Calculated properties

bare amorphous Al$_2$O$_3$ substrate, surface O atom (bonded to 2 Al, and to Al of the adsorbate; 0.1 Å above the adsorbate-free surface's top heavy atom; one of 2 alike) beside reacted AlMe2Cl (split into C2H6Al (on Al and O) and Cl (on Al)), θ = 0.90 nm⁻² by r²SCAN+rVV10 (remark: one small patch, and a learned potential made the glass; other products may be lower) → d$_{min}$(O–Al) 1.78 Å, largest bond length d(O–Al) 1.88 Å, substrate–adsorbate bond distance d(O–Al) 1.83 Å